DFT results

r2SCAN gives LaYMo2N6 (C2/c, #15) a cell volume per atom of 15 Å³/atom. r2SCAN predicts that Cu2Ti2O5 (P-1) has a cell volume per atom of 12 Å³/atom. r2SCAN gives Mg2Cu3Si (P6_3/mmc, #194) a cell volume per atom of 14 Å³/atom. r2SCAN+rVV10 gives Mn5S8 (C2/m) a cell volume per atom of 18 Å³/atom. r2SCAN predicts that Cs2AuSn (I-4c2, #120) has a cell volume per atom of 43 Å³/atom. r2SCAN gives Sr4Fe6PoO12Te (I4mm, #107) a cell volume per atom of 20 Å³/atom. PBEsol gives CoRhGe (Pnma, #62) a cell volume per atom of 13 Å³/atom. r2SCAN+rVV10 predicts that K2AuBi (Cmcm, #63) has a cell volume per atom of 34 Å³/atom.